According to r2SCAN+rVV10, Mg₃WO₆ [P2₁/c] has a heat of formation of -2.77 eV per atom. According to r2SCAN+rVV10, K₃GdI₆ [P2₁/c] has a heat of formation of -1.66 eV per atom. According to HSEsol, Ti₇VO₈(SO₄)₈ [P1] has a heat of formation of -2.21 eV per atom. At the r²SCAN level, LiAg₃Au₃ [Cmmm] shows a heat of formation of -0.21 eV per atom. At the r2SCAN+rVV10 level, Y₂ReAl₃ [P6₃/mmc] shows a heat of formation of -0.50 eV per atom. At the r²SCAN level, SrPd [Cmcm] shows a heat of formation of -0.61 eV per atom. At the HSEsol level, Cu24P7NSe16S16 [Cm] shows a heat of formation of -0.27 eV per atom. At the r2SCAN+rVV10 level, Sm₂(CN₂)₃ [R3̄c] (no spin) shows a heat of formation of -0.89 eV per atom. According to HSEsol, Cd7Al8SnSb8Te8 [P1] has a heat of formation of -0.33 eV per atom. According to LDA, Ca₂Zn₁₂Al₅ [R3̄m] has a heat of formation of -0.18 eV per atom. In the lab, Nb2O5 (phase not stated) shows a formation enthalpy of -463.2 kcal/mol (298 K). At the HSE level, R-Nb2O5 [C2/m] shows a heat of formation of -2.75 eV per atom. According to r²SCAN, Ni₅Ge₃ [C2/c] has a heat of formation of -0.27 eV per atom. In the lab, Cs2MoO4 (Pnma) shows a formation enthalpy of -1514.6 kJ/mol, or -2.2425 eV/atom (rhombic, 298 K). At the r²SCAN level, alpha-Cs2MoO4 [Pnma] shows a heat of formation of -2.29 eV per atom. At the vdW-DF-cx level, Pt₃S₄ [R3̄m] shows a heat of formation of -0.35 eV per atom. According to r2SCAN+U, Sr3Fe2(SeO3)6 [R-3c] has a heat of formation of -1.71 eV per atom. At the r²SCAN level, La₂Pt₄In₃ [Cmce] shows a heat of formation of -0.95 eV per atom.